LiMgF3 [Cmcm] | GGA-PBE | effective mass of electrons: 0.61 m₀